Simulation summary

Calculations on an O atom (neighbours Zn at 1.86 Å (which has 3 O), Ga at 1.87 Å (4 O), Ga at 1.97 Å (4 O); 2.21 Å from the defect) at an O vacancy (charge +2; the missing O was bonded to 1 Ga and 3 Zn; nearest metals Ga at 2.1 Å, Zn at 2.2 Å, Zn at 2.4 Å, Zn at 3.1 Å and Zn at 3.1 Å) in amorphous Ga-Zn oxide (Ga:Zn = 1:2) with LAK with a full core hole on r2SCAN geometries (remark: such values missed their lab check; a learned potential made the glass) yield an O K-edge onset energy relative to that of the same atom in the defect-free cell of -0.29 eV and an O K-edge XAS centroid shift vs. the same atom in the defect-free structure of -0.26 eV.